DFT results

[PBEsol] rhombohedral Ga4Ni3Rh (space group R3, #146): total magnetic moment per atom = 0.00 μB/atom
[r2SCAN] orthorhombic Ba3In2S4Te2 (space group Imm2, #44): total magnetic moment per atom = 0.00 μB/atom
[HSE06] Sr2GaSbO6 (space group R-3): total magnetic moment per atom = 0.00 μB/atom
[r2SCAN+rVV10] monoclinic Cl6Na2RbSc (space group C2, #5): total magnetic moment per atom = 0.00 μB/atom